pristine (1̄11) facet of m-HfO₂, Se atom (in HSe; bonded to H, and to 2 Hf of the surface) of reacted H2Se (split into HSe (on Hf) and H (on O)), coverage 0.76 per nm²
functional: r²SCAN ΔSCF on r²SCAN+rVV10 geometries
remark: its lab check passed, but had no case like this; its calibration, in a metal, may not carry over; other products may be lower
binding energy Eb of the selenium 3d5/2 level with respect to the vacuum level of the surface without adsorbates (calibrated to one measured line): 59.50 eV